Calculated properties

monoclinic Br2I4PuRb2 (C2/m)
functional: r2SCAN+rVV10 shifted to the HSE06 gap
index of refraction at 589 nm along a principal axis tilted 53° from a: 2.11
n (λ = 589 nm, E at 14° to c): 2.26
real part of the refractive index at 589 nm with the electric field 7° off the b axis: 2.53

rhombohedral Bi6GeSe10 (R-3m)
functional: r2SCAN+rVV10 shifted to the HSE06 gap
refractive index for 589 nm light polarised normal to the c axis: 6.15
refractive index along the c axis at 589 nm: 5.10

tetragonal GdO8PmV2 (I-4m2)
functional: r2SCAN shifted to the HSE06 gap
refractive index for 589 nm light polarised normal to the c axis: 2.02
refractive index along the c axis at 589 nm: 2.20

tetragonal CeGdO2Te (I4mm)
functional: r2SCAN shifted to the HSE06 gap
refractive index for 589 nm light polarised normal to the c axis: 2.54
refractive index along the c axis at 589 nm: 2.44

trigonal Br6InScSn (P312)
functional: r2SCAN+rVV10 shifted to the HSE06 gap
refractive index for 589 nm light polarised normal to the c axis: 2.32
refractive index along the c axis at 589 nm: 2.21

orthorhombic Pb3SSe2 (Immm)
functional: r2SCAN+rVV10 shifted to the HSE06 gap
refractive index along the a axis at 589 nm: 5.05
index of refraction along b at a wavelength of 589 nm: 5.06
refractive index along the c axis at 589 nm: 4.98

monoclinic Br2PdPo (P21/m)
functional: r2SCAN+rVV10 shifted to the HSE06 gap
n (λ = 589 nm, E at 28° to c): 4.22
index of refraction along b at a wavelength of 589 nm: 4.83
index of refraction at 589 nm along a principal axis tilted 49° from a: 5.81

YMgInSe3 (Cmcm)
functional: r2SCAN+rVV10 shifted to the HSE06 gap
refractive index along the a axis at 589 nm: 2.97
index of refraction along b at a wavelength of 589 nm: 3.01
refractive index along the c axis at 589 nm: 2.89